With LDA, we obtain for Ni3Pt5Si4 (I-42m) (I-42m order with 58% unlike pairs) an average DOS within approximately ±0.4 eV of the Fermi level of 0.429 states/eV per atom.
With PBEsol, we obtain for Dy1 H1 O2 (P2_1/m, No. 11) a crystal density of 7.499 g/cc, a mean nearest-neighbor separation of 1.617 angstrom, a cell length a of 4.264 angstrom, a b lattice parameter of 3.614 angstrom, a unit-cell edge length c of 5.929 angstrom and an angle β between the conventional lattice vectors a and c of 108.6 degrees. Experimentally, it has a density of 7170 kg/m³ (monoclinic).